First-principles data

- Ti2VSn (P4/mmm), (110) surface, 7.0 Å film: HSE06 density of states within about 0.2 eV of the Fermi energy 0.721 states/eV per atom
- orthorhombic Sr4Ni2Pt6Si3Ge5 (Fmm2): MACE-MPA-0 (machine-learned potential) transverse acoustic velocity vT in polycrystalline form 1.800 km/s, elastic Debye temperature θD 225.5 K